crystal & system & theory & remark & ¹¹⁵In C_Q [MHz] \\
\hline
a-InGaO (In:Ga = 1:1) & In atom (bonded to 5 O; to 4 O without the defect; 2.63 Å from the defect) at an O vacancy holding one H (charge -1; as H on metal; the missing O was bonded to 1 In and 2 Ga; nearest metals Ga at 2.0 Å, Ga at 2.2 Å, In at 2.3 Å, In at 2.8 Å and In at 3.5 Å) & HSE06 on r2SCAN geometries & such values missed their lab check, which had only other elements; a learned potential made the glass; metals trap two of the electrons, and in HSE06 such forms are almost never as stable as charge +1; includes a lasting rearrangement of the glass & -327 \\
a-InGaO (In:Ga = 2:1) & In atom (bonded to 7 O; to 6 O without the defect; 3.66 Å from the defect) at interstitial H (charge -1; as a hydroxyl; nearest metals Ga at 2.5 Å, In at 2.7 Å, In at 2.8 Å, In at 3.0 Å and In at 3.1 Å) & LAK on r2SCAN geometries & such values missed their lab check, which had only other elements; a learned potential made the glass; it may ionize in a larger cell; metals trap two of the electrons, and in HSE06 such forms are almost never as stable as charge +1; includes a lasting rearrangement of the glass & 155 \\